First-principles data

- Ga4GeSb2Te (I-42m), (110) surface: r²SCAN+rVV10 surface energy γ 0.70 J/m^2
- chalcopyrite InAlAs2 (I-42d), (211) surface: r²SCAN+rVV10 surface energy γ 0.99 J/m^2
- orthorhombic Y3Sc7O14 (Amm2, No. 38), (100) surface plane: DFT (r2SCAN) surface energy γ 1.26 J/m^2
- trigonal Zr5InB8Sb (P3m1, No. 156), (0001) surface plane: r²SCAN+rVV10 surface energy γ 0.43 J/m^2
- rhombohedral ordered MgTe0.8Se0.2 (R3m, No. 160), (01-15) surface plane: r²SCAN+rVV10 surface energy γ 0.55 J/m^2
- orthorhombic Ti2BiSb3 (Fmm2, No. 42), (101) surface plane: DFT (r2SCAN) surface energy γ 0.78 J/m^2
- Nd2Ru5B4 (Fmmm), (021) surface: DFT (r2SCAN) surface energy γ 2.06 J/m^2
- orthorhombic ordered In0.5Al0.5Sb (Pmc2_1, No. 26), (130) surface plane: r²SCAN+rVV10 surface energy γ 0.58 J/m^2
- hexagonal HfTaSi (P-62m, No. 189), (11-20) surface plane: DFT (r2SCAN) surface energy γ 2.48 J/m^2
- orthorhombic MgGa2SiN4 (Pmn2_1, No. 31), (010) surface plane: DFT (r2SCAN) surface energy γ 1.88 J/m^2
- monoclinic Co4Sc3Cr2V3O16 (P2_1, No. 4), (100) surface plane: DFT (r2SCAN) surface energy γ 1.31 J/m^2
- Al3SbP2 (P-421m), (110) surface: r²SCAN+rVV10 surface energy γ 0.95 J/m^2
- BiV3O9 (C2221), (110) surface: DFT (r2SCAN) surface energy γ 0.17 J/m^2
- Ba2AlSbS2 (Pnma), (001) surface: DFT (r2SCAN) surface energy γ 0.44 J/m^2
- trigonal MnFe2Co3 (P-3m1, No. 164), (10-10) surface plane: DFT (r2SCAN) surface energy γ 2.82 J/m^2
- rhombohedral Ti5Fe2Ru8Sn2Si3 (R-3m, No. 166), (10-14) surface plane: r²SCAN+rVV10 surface energy γ 3.02 J/m^2
- monoclinic Ti2Mo2N5 (C2/m, No. 12), (30-1) surface plane: DFT (r2SCAN) surface energy γ 1.26 J/m^2
- tetragonal Sc3V7C8 (I4/m, No. 87), (100) surface plane: DFT (r2SCAN) surface energy γ 2.28 J/m^2
- monoclinic NaSr3AlAs2Se2 (P2/m, No. 10), (10-2) surface plane: r²SCAN+rVV10 surface energy γ 0.61 J/m^2
- hexagonal NaTaSeS (P6_3mc, No. 186), (0001) surface plane: r²SCAN+rVV10 (remark: may be polar) surface energy γ 0.83 J/m^2
- cubic Ca3SbO (Pm-3m, No. 221), (110) surface plane: r²SCAN+rVV10 surface energy γ 0.50 J/m^2
- cubic Mg3V2O8 (P4_332, No. 212), (100) surface plane: DFT (r2SCAN) surface energy γ 0.97 J/m^2
- tetragonal MgPt2Sn3 (P-4m2, No. 115), (112) surface plane: DFT (r2SCAN) surface energy γ 0.91 J/m^2
- rhombohedral CaZrO3 (R3c, No. 161), (11-26) surface plane: DFT (r2SCAN) surface energy γ 1.53 J/m^2